DFT results

Compound & Space group & Case & Functional & Remark & Result \\
\hline
tetragonal BSi$_2$P & I-42d & - & v2-sregTM & - & computed smallest direct gap 0.420 eV \\
Sc2YAlN4 & P3m1 & on the lattice of Sc2InAlN4 & DFT-r2SCAN & without LO-TO splitting & highest zone-center phonon 772 cm-1 \\
ScGa4N5 & I-4m2 & on the lattice of ScAl4N5 & MS0 & - & computed smallest direct gap 2.542 eV \\
MgHgS2 & R3m & - & PET-OMAD-S (machine-learned potential) & without LO-TO splitting & highest zone-center phonon 327 cm-1 \\